Relaxed structures from a DFT study of Al substituting for Mo at the coincidence interface of tetragonal MoSi2(110) with Ru(0001)

They can include metastable forms and reference structures, such as a clean host or a free molecule. Learned potentials proposed many of the starting structures, and made any amorphous part.

A periodic cell (AlMo41Ru76Si84), relaxed in r2SCAN with the first 40 atoms held:
202
Lattice="11.2827 3.9183 0 2.2264 11.755 0 -0.1415 0.4858 22.0889" pbc="T T T"
Ru 4.517 6.763 18.339
Ru 7.718 11.385 18.328
Ru 2.118 11.882 18.348
Ru 8.414 4.146 18.404
Ru 5.794 4.339 18.433
Ru 3.049 4.601 18.406
Ru 10.044 6.391 18.44
Ru 10.327 11.201 18.42
Ru 9.198 13.716 18.431
Ru 4.152 2.087 18.53
Ru 1.459 2.294 18.458
Ru 1.868 7.049 18.457
Ru 11.603 8.72 18.48
Ru 8.821 8.961 18.473
Ru 7.291 6.722 18.571
Ru 6.128 9.218 18.63
Ru 3.401 9.275 18.559
Ru 4.854 11.588 18.589
Ru 11.992 13.379 18.613
Si 0.218 2.161 20.59
Si 4.746 4.825 20.564
Si 9.343 4.796 20.554
Si 2.537 6.048 20.6
Si 4.74 10 20.601
Si 9.266 10.03 20.606
Si 9.257 12.56 20.561
Mo 2.497 3.477 20.746
Mo 4.809 7.426 20.72
Si 2.464 8.647 20.668
Si 7.117 8.63 20.689
Mo 2.495 11.251 20.725
Mo 6.958 11.342 20.727
Mo 11.532 11.267 20.733
Si 4.717 12.712 20.682
Si 4.84 2.19 20.785
Mo 7.038 3.479 20.784
Si 7.064 5.976 20.786
Mo 9.29 7.379 20.767
Si 11.446 14.008 20.783
Si 11.501 8.676 20.881
Si 3.802 6.251 0.837
Si 6.026 10.161 0.843
Si 3.757 11.452 0.848
Si 8.266 11.462 0.843
Si 1.53 2.322 0.873
Si 6.072 2.334 0.899
Si 3.786 3.626 0.862
Si 8.313 3.623 0.867
Mo 1.54 4.938 0.887
Mo 6.04 4.939 0.894
Mo 10.571 4.926 0.896
Si 8.316 6.241 0.885
Si 1.514 7.537 0.863
Si 6.039 7.547 0.865
Si 10.528 7.531 0.919
Mo 3.782 8.844 0.872
Mo 8.284 8.864 0.877
Si 10.552 10.161 0.86
Mo 6.011 12.775 0.878
Mo 10.54 12.751 0.884
Si 12.815 14.074 0.875
Si 0.401 1.649 3.135
Mo 2.668 2.965 3.148
Mo 7.186 2.965 3.146
Si 4.931 4.279 3.142
Si 9.456 4.278 3.136
Si 2.655 5.571 3.144
Si 7.163 5.571 3.133
Mo 4.915 6.884 3.144
Si 2.669 8.195 3.123
Si 7.179 8.202 3.126
Si 11.707 8.197 3.144
Si 4.896 9.489 3.124
Si 9.412 9.495 3.132
Mo 2.649 10.799 3.143
Mo 7.159 10.806 3.141
Mo 11.682 10.798 3.145
Si 4.91 12.114 3.133
Si 9.426 12.111 3.133
Si 7.138 13.407 3.133
Si 11.661 13.402 3.127
Mo 9.43 6.888 3.154
Si 1.556 2.308 5.415
Si 6.08 2.32 5.397
Si 3.787 3.603 5.417
Si 8.311 3.608 5.402
Mo 1.544 4.903 5.414
Mo 6.054 4.918 5.402
Mo 10.577 4.914 5.406
Si 3.799 6.227 5.394
Si 8.32 6.228 5.403
Si 1.522 7.52 5.391
Si 6.027 7.521 5.395
Si 10.553 7.519 5.412
Mo 3.782 8.836 5.4
Mo 8.298 8.845 5.399
Si 6.046 10.15 5.399
Si 10.574 10.148 5.401
Si 3.762 11.439 5.392
Si 8.281 11.444 5.398
Mo 6.029 12.755 5.413
Mo 10.546 12.757 5.393
Si 12.82 14.067 5.399
Mo 4.911 6.862 7.649
Si 7.204 8.184 7.618
Si 9.428 9.479 7.647
Mo 11.693 10.788 7.633
Si 4.902 12.072 7.637
Si 7.189 13.407 7.619
Si 11.661 13.386 7.63
Si 0.42 1.644 7.7
Mo 2.693 2.921 7.731
Mo 7.187 2.966 7.661
Si 4.939 4.269 7.68
Si 9.46 4.266 7.684
Si 2.65 5.555 7.698
Si 7.185 5.564 7.672
Mo 9.452 6.856 7.655
Si 2.661 8.172 7.672
Si 11.693 8.174 7.673
Si 4.919 9.469 7.673
Mo 2.675 10.79 7.683
Mo 7.152 10.806 7.687
Si 9.427 12.093 7.667
Si 6.102 7.501 9.753
Mo 8.316 8.837 9.836
Si 10.548 10.228 9.833
Mo 10.543 12.733 9.83
Al 6 12.842 9.818
Si 12.719 14.009 9.84
Mo 1.49 4.886 9.896
Mo 10.601 4.878 9.895
Mo 6.066 4.951 9.884
Si 10.463 7.581 9.935
Mo 3.797 8.797 9.873
Si 8.43 14.018 9.905
Si 3.818 3.778 9.999
Si 8.321 6.19 10.046
Si 3.763 6.277 10.039
Si 3.69 11.286 10.04
Si 1.476 2.357 10.074
Si 8.331 3.683 10.061
Si 1.549 7.477 10.072
Si 6.096 10.006 10.069
Si 8.283 11.361 10.078
Ru 5.569 2.888 12.047
Ru 2.882 3.033 12.023
Ru 11.408 7.062 12.034
Ru 10.257 9.539 12.066
Ru 4.818 10.063 12.135
Ru 2.123 10.261 12.081
Ru 3.613 12.514 12.057
Ru 7.222 5.075 12.221
Ru 4.412 5.296 12.172
Ru 8.72 7.305 12.166
Ru 5.939 7.548 12.156
Ru 3.227 7.738 12.23
Ru 7.526 9.853 12.181
Ru 11.762 11.91 12.187
Ru 9.133 12.125 12.207
Ru 6.375 12.255 12.174
Ru 10.583 14.296 12.177
Ru 9.824 4.877 12.292
Ru 1.747 5.587 12.277
Ru 4.192 2.12 14.229
Ru 11.57 8.706 14.235
Ru 6.082 9.14 14.245
Ru 10.379 11.139 14.231
Ru 4.904 11.619 14.247
Ru 2.181 11.81 14.237
Ru 9.137 13.711 14.249
Ru 1.48 2.32 14.266
Ru 8.452 4.155 14.345
Ru 5.781 4.381 14.287
Ru 2.994 4.561 14.254
Ru 10.039 6.478 14.27
Ru 7.288 6.683 14.257
Ru 4.562 6.861 14.258
Ru 1.815 7.099 14.346
Ru 8.833 8.919 14.278
Ru 3.371 9.35 14.271
Ru 7.634 11.401 14.295
Ru 11.951 13.47 14.253
Ru 2.901 2.998 16.344
Ru 9.899 4.875 16.296
Ru 4.446 5.242 16.275
Ru 11.774 11.883 16.346
Ru 9.094 12.103 16.272
Ru 3.609 12.482 16.349
Ru 5.595 2.788 16.368
Ru 7.168 5.133 16.391
Ru 1.708 5.487 16.377
Ru 11.467 7.133 16.378
Ru 8.72 7.348 16.356
Ru 5.981 7.564 16.39
Ru 3.267 7.781 16.358
Ru 10.259 9.588 16.377
Ru 7.505 9.791 16.354
Ru 4.789 10.028 16.363
Ru 2.067 10.231 16.379
Ru 6.315 12.289 16.372
Ru 10.638 14.301 16.373

A periodic cell (AlMo41Ru76Si84), relaxed in r2SCAN with the first 40 atoms held:
202
Lattice="11.2827 3.9183 0 2.2264 11.755 0 -0.1415 0.4858 22.0889" pbc="T T T"
Ru 4.517 6.763 18.339
Ru 7.718 11.385 18.328
Ru 2.118 11.882 18.348
Ru 8.414 4.146 18.404
Ru 5.794 4.339 18.433
Ru 3.049 4.601 18.406
Ru 10.044 6.391 18.44
Ru 10.327 11.201 18.42
Ru 9.198 13.716 18.431
Ru 4.152 2.087 18.53
Ru 1.459 2.294 18.458
Ru 1.868 7.049 18.457
Ru 11.603 8.72 18.48
Ru 8.821 8.961 18.473
Ru 7.291 6.722 18.571
Ru 6.128 9.218 18.63
Ru 3.401 9.275 18.559
Ru 4.854 11.588 18.589
Ru 11.992 13.379 18.613
Si 0.218 2.161 20.59
Si 4.746 4.825 20.564
Si 9.343 4.796 20.554
Si 2.537 6.048 20.6
Si 4.74 10 20.601
Si 9.266 10.03 20.606
Si 9.257 12.56 20.561
Mo 2.497 3.477 20.746
Mo 4.809 7.426 20.72
Si 2.464 8.647 20.668
Si 7.117 8.63 20.689
Mo 2.495 11.251 20.725
Mo 6.958 11.342 20.727
Mo 11.532 11.267 20.733
Si 4.717 12.712 20.682
Si 4.84 2.19 20.785
Mo 7.038 3.479 20.784
Si 7.064 5.976 20.786
Mo 9.29 7.379 20.767
Si 11.446 14.008 20.783
Si 11.501 8.676 20.881
Si 3.796 6.261 0.838
Si 6.02 10.171 0.844
Si 3.751 11.462 0.849
Si 8.261 11.472 0.844
Si 1.524 2.331 0.872
Si 6.066 2.344 0.9
Si 3.781 3.636 0.861
Si 8.308 3.633 0.868
Mo 1.534 4.948 0.887
Mo 6.035 4.949 0.892
Mo 10.565 4.936 0.894
Si 8.31 6.25 0.885
Si 1.507 7.547 0.864
Si 10.522 7.541 0.92
Si 6.034 7.558 0.865
Mo 3.776 8.854 0.872
Mo 8.278 8.874 0.876
Si 10.546 10.171 0.861
Mo 6.005 12.785 0.879
Mo 10.534 12.761 0.884
Si 12.809 14.084 0.876
Si 0.389 1.669 3.135
Mo 2.656 2.984 3.146
Mo 7.176 2.984 3.147
Si 4.921 4.299 3.141
Si 9.444 4.298 3.137
Si 2.643 5.592 3.142
Si 7.153 5.592 3.134
Mo 4.906 6.904 3.143
Si 2.657 8.215 3.124
Si 7.169 8.222 3.127
Si 11.694 8.217 3.143
Si 4.886 9.509 3.126
Si 9.399 9.512 3.137
Mo 2.636 10.82 3.143
Mo 7.15 10.823 3.141
Mo 11.668 10.819 3.143
Si 4.899 12.132 3.136
Si 9.414 12.131 3.134
Si 7.128 13.427 3.138
Si 11.649 13.422 3.127
Mo 9.418 6.907 3.153
Si 1.54 2.341 5.411
Si 6.06 2.345 5.405
Si 3.768 3.632 5.409
Si 8.292 3.638 5.398
Mo 1.517 4.947 5.401
Mo 6.039 4.949 5.399
Mo 10.553 4.954 5.412
Si 3.78 6.255 5.393
Si 8.301 6.258 5.407
Si 1.504 7.55 5.394
Si 6.011 7.548 5.399
Si 10.539 7.55 5.414
Mo 3.771 8.862 5.397
Mo 8.288 8.864 5.412
Si 6.036 10.176 5.404
Si 10.558 10.178 5.402
Si 3.752 11.471 5.399
Si 8.267 11.472 5.4
Mo 6.02 12.775 5.408
Mo 10.533 12.782 5.396
Si 12.805 14.095 5.396
Mo 7.175 3.009 7.645
Mo 4.886 6.899 7.65
Si 7.156 8.218 7.647
Si 9.406 9.534 7.637
Mo 2.648 10.812 7.65
Si 11.642 13.426 7.631
Si 0.413 1.675 7.691
Mo 2.648 2.997 7.658
Si 4.915 4.298 7.664
Si 9.448 4.29 7.686
Si 2.633 5.586 7.693
Si 7.163 5.595 7.678
Mo 9.423 6.916 7.705
Si 2.642 8.213 7.668
Si 11.679 8.205 7.676
Si 4.901 9.52 7.665
Mo 7.155 10.828 7.685
Mo 11.659 10.81 7.664
Si 4.894 12.144 7.684
Si 9.398 12.144 7.675
Si 7.126 13.449 7.654
Si 6.019 7.541 9.767
Mo 10.522 12.791 9.833
Si 8.334 14.035 9.834
Si 12.732 14.057 9.832
Mo 1.488 4.905 9.894
Mo 10.616 4.893 9.883
Mo 6.037 4.971 9.884
Al 8.28 8.825 9.924
Mo 3.792 8.857 9.87
Si 10.633 10.335 9.915
Si 3.776 11.379 9.944
Mo 6.004 12.857 9.882
Si 1.544 2.337 10.033
Si 3.814 3.699 9.955
Si 8.332 6.102 10.043
Si 3.751 6.274 10.038
Si 10.498 7.537 9.958
Si 8.315 3.653 10.065
Si 1.58 7.528 10.067
Si 6.022 10.251 10.065
Si 8.174 11.536 10.093
Ru 5.576 2.861 12.025
Ru 11.444 7.037 12.044
Ru 3.648 12.491 12.031
Ru 2.881 3.057 12.055
Ru 8.723 7.296 12.072
Ru 10.275 9.509 12.059
Ru 7.504 9.859 12.052
Ru 2.12 10.236 12.091
Ru 7.22 5.036 12.216
Ru 4.421 5.274 12.176
Ru 5.966 7.528 12.162
Ru 3.236 7.728 12.22
Ru 4.796 10.017 12.191
Ru 11.764 11.896 12.166
Ru 9.147 12.098 12.223
Ru 10.584 14.287 12.2
Ru 9.837 4.854 12.283
Ru 1.769 5.557 12.286
Ru 6.368 12.206 12.262
Ru 4.201 2.1 14.245
Ru 10.036 6.468 14.245
Ru 11.572 8.697 14.229
Ru 8.834 8.905 14.249
Ru 6.102 9.123 14.245
Ru 10.392 11.115 14.239
Ru 2.182 11.8 14.242
Ru 9.141 13.699 14.247
Ru 1.489 2.309 14.258
Ru 8.458 4.144 14.346
Ru 5.777 4.366 14.287
Ru 3.006 4.553 14.269
Ru 7.304 6.668 14.25
Ru 4.566 6.847 14.251
Ru 1.824 7.088 14.344
Ru 3.369 9.33 14.283
Ru 7.658 11.353 14.303
Ru 4.898 11.601 14.278
Ru 11.956 13.453 14.253
Ru 2.898 2.991 16.347
Ru 9.901 4.871 16.294
Ru 4.452 5.238 16.282
Ru 8.724 7.343 16.346
Ru 11.779 11.874 16.349
Ru 9.098 12.094 16.271
Ru 3.603 12.481 16.349
Ru 5.6 2.78 16.371
Ru 7.173 5.126 16.385
Ru 1.711 5.48 16.379
Ru 11.466 7.127 16.368
Ru 5.99 7.555 16.38
Ru 3.272 7.771 16.358
Ru 10.252 9.578 16.376
Ru 7.512 9.775 16.352
Ru 4.793 10.011 16.371
Ru 2.071 10.226 16.38
Ru 6.326 12.275 16.376
Ru 10.641 14.295 16.372

A periodic cell (AlMo41Ru76Si84), relaxed in r2SCAN with the first 40 atoms held:
202
Lattice="11.2827 3.9183 0 2.2264 11.755 0 -0.1415 0.4858 22.0889" pbc="T T T"
Ru 4.517 6.763 18.339
Ru 7.718 11.385 18.328
Ru 2.118 11.882 18.348
Ru 8.414 4.146 18.404
Ru 5.794 4.339 18.433
Ru 3.049 4.601 18.406
Ru 10.044 6.391 18.44
Ru 10.327 11.201 18.42
Ru 9.198 13.716 18.431
Ru 4.152 2.087 18.53
Ru 1.459 2.294 18.458
Ru 1.868 7.049 18.457
Ru 11.603 8.72 18.48
Ru 8.821 8.961 18.473
Ru 7.291 6.722 18.571
Ru 6.128 9.218 18.63
Ru 3.401 9.275 18.559
Ru 4.854 11.588 18.589
Ru 11.992 13.379 18.613
Si 0.218 2.161 20.59
Si 4.746 4.825 20.564
Si 9.343 4.796 20.554
Si 2.537 6.048 20.6
Si 4.74 10 20.601
Si 9.266 10.03 20.606
Si 9.257 12.56 20.561
Mo 2.497 3.477 20.746
Mo 4.809 7.426 20.72
Si 2.464 8.647 20.668
Si 7.117 8.63 20.689
Mo 2.495 11.251 20.725
Mo 6.958 11.342 20.727
Mo 11.532 11.267 20.733
Si 4.717 12.712 20.682
Si 4.84 2.19 20.785
Mo 7.038 3.479 20.784
Si 7.064 5.976 20.786
Mo 9.29 7.379 20.767
Si 11.446 14.008 20.783
Si 11.501 8.676 20.881
Si 3.798 6.255 0.838
Si 6.022 10.166 0.843
Si 3.753 11.456 0.849
Si 8.263 11.467 0.843
Si 1.526 2.327 0.871
Si 6.069 2.338 0.9
Si 3.782 3.631 0.861
Si 8.309 3.627 0.869
Mo 1.536 4.943 0.887
Mo 6.037 4.944 0.892
Mo 10.567 4.93 0.895
Si 8.312 6.244 0.884
Si 1.509 7.542 0.865
Si 10.524 7.535 0.919
Si 6.036 7.551 0.865
Mo 3.779 8.848 0.873
Mo 8.28 8.869 0.876
Si 10.548 10.166 0.86
Mo 6.007 12.78 0.88
Mo 10.536 12.755 0.883
Si 12.812 14.078 0.874
Si 0.393 1.656 3.132
Mo 2.659 2.978 3.147
Mo 7.18 2.973 3.148
Si 4.924 4.287 3.142
Si 9.448 4.285 3.136
Si 2.645 5.584 3.143
Si 7.156 5.577 3.133
Mo 4.909 6.89 3.144
Si 2.662 8.204 3.124
Si 7.171 8.21 3.125
Si 11.697 8.209 3.142
Si 4.89 9.497 3.125
Si 9.406 9.503 3.129
Mo 2.639 10.807 3.143
Mo 7.155 10.813 3.14
Mo 11.673 10.81 3.144
Si 4.901 12.124 3.134
Si 9.422 12.123 3.137
Si 7.131 13.418 3.136
Si 11.653 13.411 3.122
Mo 9.422 6.896 3.151
Si 1.542 2.328 5.406
Si 6.061 2.327 5.407
Si 3.768 3.619 5.412
Si 8.303 3.616 5.402
Mo 1.516 4.944 5.41
Mo 6.047 4.918 5.412
Mo 10.561 4.926 5.4
Si 3.788 6.242 5.393
Si 8.31 6.235 5.4
Si 1.51 7.542 5.394
Si 6.018 7.532 5.394
Si 10.54 7.53 5.406
Mo 3.774 8.849 5.4
Mo 8.289 8.849 5.393
Si 6.042 10.168 5.4
Si 10.558 10.162 5.401
Si 3.762 11.458 5.398
Si 8.263 11.454 5.391
Mo 6.024 12.766 5.398
Mo 10.538 12.768 5.41
Si 12.815 14.081 5.402
Mo 4.894 6.89 7.646
Mo 9.432 6.863 7.65
Si 7.189 8.201 7.615
Si 9.402 9.479 7.644
Mo 2.667 10.806 7.648
Si 9.406 12.111 7.599
Si 0.413 1.661 7.684
Mo 7.184 2.949 7.701
Mo 2.651 2.976 7.652
Si 4.91 4.285 7.668
Si 9.45 4.273 7.691
Si 2.637 5.571 7.696
Si 7.167 5.575 7.676
Si 2.648 8.192 7.678
Si 11.675 8.176 7.663
Si 4.912 9.5 7.661
Mo 7.177 10.83 7.686
Mo 11.655 10.818 7.687
Si 4.903 12.129 7.683
Si 7.118 13.425 7.657
Si 11.677 13.418 7.675
Si 6.076 7.538 9.752
Mo 8.295 8.827 9.837
Si 10.54 10.121 9.812
Si 8.273 14.044 9.836
Si 12.796 14.073 9.824
Mo 1.486 4.87 9.886
Mo 10.613 4.894 9.889
Mo 6.031 4.963 9.874
Si 10.46 7.555 9.927
Mo 3.793 8.839 9.873
Mo 6.001 12.832 9.889
Si 1.54 2.314 10.03
Si 3.806 3.672 9.957
Si 8.289 6.23 10.033
Si 3.788 6.261 10.032
Si 3.804 11.372 9.952
Al 10.611 12.788 9.99
Si 8.304 3.77 10.096
Si 1.617 7.409 10.114
Si 6.032 10.099 10.052
Si 8.089 11.363 10.133
Ru 5.589 2.868 12.019
Ru 11.438 7.053 12.004
Ru 3.626 12.499 12.041
Ru 2.881 3.044 12.059
Ru 10.256 9.564 12.057
Ru 2.11 10.237 12.1
Ru 9.114 12.11 12.124
Ru 7.219 5.065 12.213
Ru 4.416 5.277 12.174
Ru 8.735 7.301 12.161
Ru 5.948 7.538 12.153
Ru 3.238 7.731 12.229
Ru 7.508 9.847 12.183
Ru 4.803 10.039 12.174
Ru 11.8 11.894 12.159
Ru 10.597 14.335 12.163
Ru 9.845 4.871 12.291
Ru 1.752 5.559 12.274
Ru 6.37 12.216 12.275
Ru 4.203 2.109 14.247
Ru 11.565 8.701 14.23
Ru 10.379 11.152 14.22
Ru 2.184 11.804 14.244
Ru 9.151 13.691 14.238
Ru 1.481 2.32 14.257
Ru 8.451 4.139 14.333
Ru 5.779 4.371 14.285
Ru 3.002 4.556 14.266
Ru 10.05 6.477 14.262
Ru 7.297 6.679 14.256
Ru 4.567 6.845 14.257
Ru 1.81 7.099 14.333
Ru 8.832 8.913 14.276
Ru 6.083 9.124 14.256
Ru 3.371 9.34 14.282
Ru 7.673 11.384 14.309
Ru 4.896 11.606 14.278
Ru 11.945 13.46 14.257
Ru 2.898 2.996 16.346
Ru 9.898 4.874 16.29
Ru 4.451 5.236 16.28
Ru 11.775 11.878 16.344
Ru 9.105 12.104 16.276
Ru 5.605 2.783 16.368
Ru 7.172 5.128 16.386
Ru 1.708 5.484 16.372
Ru 11.465 7.131 16.374
Ru 8.727 7.343 16.355
Ru 5.983 7.557 16.389
Ru 3.268 7.771 16.355
Ru 10.259 9.591 16.376
Ru 7.504 9.784 16.36
Ru 4.788 10.015 16.372
Ru 2.067 10.227 16.381
Ru 6.323 12.28 16.377
Ru 3.604 12.484 16.35
Ru 10.639 14.298 16.373

A periodic cell (AlMo41Ru76Si84), relaxed in r2SCAN with the first 40 atoms held:
202
Lattice="11.2827 3.9183 0 2.2264 11.755 0 -0.1415 0.4858 22.0889" pbc="T T T"
Ru 4.517 6.763 18.339
Ru 7.718 11.385 18.328
Ru 2.118 11.882 18.348
Ru 8.414 4.146 18.404
Ru 5.794 4.339 18.433
Ru 3.049 4.601 18.406
Ru 10.044 6.391 18.44
Ru 10.327 11.201 18.42
Ru 9.198 13.716 18.431
Ru 4.152 2.087 18.53
Ru 1.459 2.294 18.458
Ru 1.868 7.049 18.457
Ru 11.603 8.72 18.48
Ru 8.821 8.961 18.473
Ru 7.291 6.722 18.571
Ru 6.128 9.218 18.63
Ru 3.401 9.275 18.559
Ru 4.854 11.588 18.589
Ru 11.992 13.379 18.613
Si 0.218 2.161 20.59
Si 4.746 4.825 20.564
Si 9.343 4.796 20.554
Si 2.537 6.048 20.6
Si 4.74 10 20.601
Si 9.266 10.03 20.606
Si 9.257 12.56 20.561
Mo 2.497 3.477 20.746
Mo 4.809 7.426 20.72
Si 2.464 8.647 20.668
Si 7.117 8.63 20.689
Mo 2.495 11.251 20.725
Mo 6.958 11.342 20.727
Mo 11.532 11.267 20.733
Si 4.717 12.712 20.682
Si 4.84 2.19 20.785
Mo 7.038 3.479 20.784
Si 7.064 5.976 20.786
Mo 9.29 7.379 20.767
Si 11.446 14.008 20.783
Si 11.501 8.676 20.881
Si 3.804 6.252 0.836
Si 6.028 10.162 0.844
Si 3.76 11.453 0.848
Si 8.269 11.463 0.842
Si 1.533 2.322 0.871
Si 6.074 2.334 0.9
Si 3.789 3.628 0.859
Si 8.316 3.624 0.867
Mo 1.543 4.94 0.883
Mo 6.043 4.94 0.889
Mo 10.574 4.926 0.889
Si 8.318 6.24 0.882
Si 1.516 7.54 0.862
Si 6.042 7.549 0.863
Si 10.531 7.531 0.917
Mo 3.785 8.845 0.869
Mo 8.287 8.865 0.872
Si 10.555 10.163 0.859
Mo 6.013 12.776 0.876
Mo 10.542 12.752 0.881
Si 12.817 14.074 0.876
Si 0.407 1.65 3.13
Mo 2.672 2.969 3.14
Mo 7.191 2.967 3.142
Si 4.936 4.281 3.138
Si 9.461 4.278 3.133
Si 2.661 5.577 3.14
Si 7.168 5.573 3.128
Mo 4.921 6.887 3.138
Mo 9.435 6.889 3.143
Si 2.674 8.199 3.123
Si 7.184 8.205 3.121
Si 11.712 8.201 3.137
Si 4.902 9.492 3.124
Si 9.418 9.497 3.126
Mo 2.654 10.801 3.138
Mo 7.165 10.807 3.135
Mo 11.686 10.803 3.138
Si 4.915 12.116 3.136
Si 9.43 12.115 3.132
Si 7.144 13.41 3.137
Si 11.666 13.405 3.126
Si 1.564 2.314 5.406
Si 6.08 2.319 5.406
Si 3.791 3.609 5.407
Si 8.316 3.608 5.396
Mo 1.545 4.924 5.394
Mo 6.06 4.924 5.392
Mo 10.583 4.916 5.392
Si 3.808 6.234 5.396
Si 8.328 6.228 5.392
Si 1.53 7.528 5.39
Si 6.034 7.525 5.384
Si 10.563 7.521 5.398
Mo 3.794 8.839 5.399
Mo 8.31 8.841 5.386
Si 6.057 10.158 5.403
Si 10.582 10.156 5.39
Si 3.776 11.447 5.4
Si 8.287 11.448 5.397
Mo 6.039 12.758 5.398
Mo 10.556 12.757 5.391
Si 12.83 14.071 5.398
Mo 7.201 2.969 7.647
Mo 9.458 6.866 7.639
Si 7.209 8.19 7.595
Si 9.436 9.484 7.614
Mo 11.695 10.782 7.646
Si 11.67 13.394 7.633
Si 0.432 1.65 7.681
Mo 2.677 2.965 7.66
Si 4.943 4.265 7.663
Si 9.474 4.266 7.678
Si 2.663 5.56 7.689
Si 7.191 5.556 7.653
Mo 4.935 6.88 7.665
Si 2.677 8.184 7.682
Si 11.707 8.177 7.654
Si 4.936 9.485 7.673
Mo 2.679 10.787 7.665
Mo 7.178 10.794 7.661
Si 4.932 12.111 7.693
Si 9.428 12.102 7.669
Si 7.155 13.406 7.664
Ru 8.351 8.78 9.699
Si 6.148 7.514 9.788
Si 10.573 10.239 9.837
Mo 10.561 12.734 9.834
Si 12.76 14.032 9.835
Mo 1.513 4.88 9.884
Mo 6.071 4.944 9.861
Mo 10.625 4.899 9.882
Si 10.489 7.609 9.887
Mo 3.831 8.822 9.888
Mo 6.049 12.805 9.903
Si 8.387 13.945 9.858
Si 1.572 2.307 10.017
Si 8.338 3.646 10.046
Si 3.858 3.651 9.957
Si 8.326 6.146 9.96
Si 3.781 6.257 10.008
Si 6.111 10.124 10.045
Si 3.821 11.357 9.961
Si 1.58 7.484 10.091
Si 8.274 11.349 10.062
Ru 5.553 2.905 11.985
Ru 11.447 7.077 11.966
Ru 10.246 9.536 12.042
Ru 3.612 12.507 12.043
Ru 2.859 3.053 12.058
Ru 7.472 9.894 12.139
Ru 2.083 10.268 12.113
Ru 7.215 5.06 12.176
Ru 4.409 5.29 12.156
Al 8.661 7.441 12.171
Ru 5.874 7.582 12.159
Ru 3.221 7.741 12.23
Ru 4.799 10.046 12.174
Ru 11.746 11.898 12.193
Ru 9.115 12.11 12.205
Ru 10.58 14.3 12.186
Ru 9.832 4.886 12.269
Ru 1.734 5.566 12.276
Ru 6.358 12.224 12.285
Ru 4.195 2.118 14.248
Ru 11.548 8.696 14.21
Ru 6.087 9.135 14.249
Ru 10.372 11.126 14.231
Ru 2.165 11.82 14.244
Ru 9.131 13.714 14.244
Ru 1.471 2.319 14.253
Ru 8.444 4.164 14.326
Ru 5.77 4.38 14.278
Ru 2.991 4.561 14.259
Ru 10.025 6.482 14.273
Ru 7.272 6.674 14.286
Ru 4.546 6.845 14.256
Ru 1.808 7.093 14.342
Ru 8.83 8.916 14.309
Ru 3.362 9.348 14.274
Ru 7.64 11.375 14.313
Ru 4.882 11.613 14.283
Ru 11.942 13.465 14.254
Ru 2.889 2.999 16.342
Ru 9.887 4.873 16.297
Ru 4.445 5.24 16.279
Ru 11.77 11.88 16.345
Ru 9.093 12.104 16.275
Ru 3.591 12.491 16.348
Ru 5.597 2.791 16.366
Ru 7.166 5.121 16.393
Ru 1.7 5.482 16.372
Ru 11.462 7.139 16.378
Ru 8.717 7.342 16.352
Ru 5.97 7.571 16.394
Ru 3.262 7.779 16.355
Ru 10.258 9.589 16.39
Ru 7.494 9.784 16.368
Ru 4.787 10.015 16.366
Ru 2.062 10.23 16.378
Ru 6.314 12.286 16.38
Ru 10.635 14.308 16.364
